First-principles data

| compound | space group | system | theory | result |
|---|---|---|---|---|
| (010)-oriented Cd2ZnS2Te surface | Cm | 6.2 Å film | DFT-LDA | VBM depth below vacuum 5.76 eV |
| (110)-oriented BaSrPdAg surface | F-43m | 8.1 Å film | MS1 | DOS near EF (about ±0.2 eV) 0.639 states/eV per atom |